Simulation summary

Within r²SCAN, RbZn2(BO3)Cl2 in R32 is found to have a magnetic moment of 0.00 μ_B/atom.